SOGGA run on HfNb2C2 in Immm finished: formation energy = -0.7 eV/atom
PBEsol+D3 run on MgInP in P3m1 (remark: doubtful: it includes the strain energy of another functional's geometry) finished: formation energy = -0.3 eV/atom
LDA run on Al3NPSb in P3m1 finished: formation energy = -0.4 eV/atom
PBEsol run on Cd2Zn5Te7 in R3m finished: formation energy = -0.4 eV/atom
r2SCAN+D3(BJ) run on CsNaZnS2 in C2/c (remark: doubtful: it includes the strain energy of another functional's geometry) finished: formation energy = -1.3 eV/atom
SevenNet-l3i5 (machine-learned potential) run on Cs2H2SSe in Pm (remark: doubtful: it relaxed to a cell whose proportions differ from the given one's by over 8%) finished: formation energy = -0.7 eV/atom
vdW-DF3-opt2 run on Hg3Cd3S5Se in P3m1 (remark: doubtful: it includes the strain energy of another functional's geometry) finished: formation energy = -0.4 eV/atom
PET-MAD-S 1.6 (machine-learned potential) run on MgGa2PbN4 in Pmm2 finished: formation energy = -0.3 eV/atom
TPSS run on Zr2Ru in P-3m1 (remark: doubtful: it includes the strain energy of another functional's geometry) finished: formation energy = -0.3 eV/atom
r²SCAN run on Pb2SnGeP4 in I-4 finished: formation energy = 0.1 eV/atom
rMS-RPBEl run on AlLa2Y in P4mm finished: formation energy = -0.2 eV/atom
rVV10 run on MgAcSiBr in R-3m finished: formation energy = -1.1 eV/atom
r2SCAN+D3(BJ)-ATM run on NaHfZrN3 in C2/m (remark: doubtful: it includes the strain energy of another functional's geometry) finished: formation energy = -1.7 eV/atom
r²SCAN run on GeGa4STe6 in P-3m1 (remark: doubtful: it includes the strain energy of another functional's geometry) finished: formation energy = -0.2 eV/atom
r²SCAN run on Ca2HfSe4 in I4/mmm finished: formation energy = -1.7 eV/atom
LDA run on Sc6AlN7 in R-3 (remark: doubtful: it includes the strain energy of another functional's geometry) finished: formation energy = -2.4 eV/atom